First-principles data

* NbCo3 in P63/mmc, (0001) surface, 8.3 Å film: WC work function φ 5.1 eV
* Ge3Si3N8 in Pm, V_N (q = 0) defect (site 5 of 8), 28 atoms per supercell: PBEsol mean radial shift ⟨Δr⟩ of the defect's first neighbours (negative if inward) -0.033 Å, largest displacement magnitude among host-lattice atoms 0.066 Å
* CdGeI6 in P312, two-dimensional crystal, 4-layer stack: PBE+D3 (remark: doubtful) density of states within about 0.2 eV of the Fermi energy 0.378 states/eV per atom
* Pt2Se3Te, V_Te (q = 0) defect in a sheet, 24 atoms per supercell: PBE calculated maximum gap around the Fermi energy 0.216 eV, calculated E_LUMO − E_HOMO 0.216 eV
* selenium (Se) in P3121, O_i (q = 0) defect, 27 atoms per supercell, pure elements as reference: r2SCAN+D3(BJ) (remark: doubtful: it includes the strain energy of another functional's geometry) energy of formation 0.2 eV
* Rb4PdPtC4 in C2/m: AM05 (remark: doubtful: it includes the strain energy of another functional's geometry) formation energy referenced to the P-3m1 phases of Rb2PdC2 and Rb2PtC2 0.342 meV/atom
* Y2Sc3AlN6 in Pmmm: PET-OMat-S (machine-learned potential) bulk modulus B 178 GPa
* Cu2InAlO4 in C2/m, neutral H interstitial, under -0.5% of biaxial strain in the (001) plane (on the ordered crystal's own axes), 32-atom cell: HSE06 calculated E_LUMO − E_HOMO 1.428 eV, total spin magnetic moment of the cell 1 μ_B, largest local magnetic moment (spin contribution) 0.246 μ_B